Simulation summary

At the HSE06 level, a (100) slab of tetragonal Sc5PSe4 (space group I4/m) (t_film = 17.0 Å) shows a density of states within about 0.2 eV of the Fermi energy of 0.465 states/eV per atom.
At the HSEsol level, a (110) slab of monoclinic Sc8C2O (space group C2/m) (t_film = 16.8 Å) shows a density of states within about 0.2 eV of the Fermi energy of 0.748 states/eV per atom.
At the LDA level, a (311) slab of L12 Pt3Ti (space group Pm-3m) (t_film = 7.1 Å) shows a density of states within about 0.2 eV of the Fermi energy of 0.703 states/eV per atom.
According to LDA, a (010) slab of orthorhombic CuY2Mg2 (space group Ibam) (t_film = 13.5 Å) has a density of states within about 0.2 eV of the Fermi energy of 0.994 states/eV per atom.